DFT results

Within PBEsol, the (11-20) surface of MgCd2Hg2Te5 (R3m) (9.2 Å film) is found to have an electron affinity (EA) of 4.05 eV. Within PBEsol, the (100) surface of MgZn3O4 (C2/m) (11.0 Å film) is found to have an electron affinity (EA) of 4.38 eV. Within r2SCAN, a sheet of Hf3Se4Te2 (C2/m) (1 layer) is found to have an electron affinity (EA) of 4.83 eV. Within HSE06, dilithium oxide(110) (P42/mnm, no. 136) (9.1 Å thick) is found to have an electron affinity (EA) of 0.85 eV. Within HSE06, TiMn2O6(10-10) (P-31m, no. 162) (12.4 Å thick) (remark: not the ground state) is found to have an electron affinity (EA) of 5.18 eV. Within HISS+SOC, a film, in (10-10) orientation, of NaSrBi (about 7 Å thick, orientation given in the ordered crystal's axes, with barium in place of the outermost strontium) is found to have an electron affinity (EA) of 2.26 eV. Within r2SCAN, La3NPSb(001) (P21/m, no. 11) (9.2 Å thick) is found to have an electron affinity (EA) of 2.55 eV. Within PBEsol, trihafnium tetranitride(11-20) (R-3m, no. 166) (5.1 Å thick) is found to have an electron affinity (EA) of 2.76 eV. Na2AgAsS4(100) (I-4, no. 82) (3.5 Å thick) was studied in HSE06, where its electron affinity (EA) equals 3.43 eV. Within rMS-RPBEl, the (100) surface of Sr2GeAsSb (P-1) (13.5 Å film) is found to have an electron affinity (EA) of 2.80 eV. Mn2CuAs2O8(001) (P-1, no. 2) (6.2 Å thick) was studied in r²SCAN+rVV10, where its electron affinity (EA) equals 5.83 eV. CsHg2GaTe4(001) (I222, no. 23) (14.1 Å thick) was studied in PBEsol+D3, where its electron affinity (EA) equals 3.82 eV.